PET-OMAD-S (machine-learned potential) run on orthorhombic Mg3SnSe2Te2 (Pmmm), uniaxial [001] strain of +1.5% finished: V/N = 24.7 Å³/atom